Calculated properties

Crystal; Space group; Case; Functional; Young's modulus E in the linear elastic regime [GPa]
TiB2; P6/mmm; structure type AlB2, tensile axis ∥ [0001], other σij = 0; DFT (r2SCAN); 439
Si; P6_3/mmc; hexagonal-diamond structure, in tension along [2-1-10], other stresses relaxed; DFT (r2SCAN); 183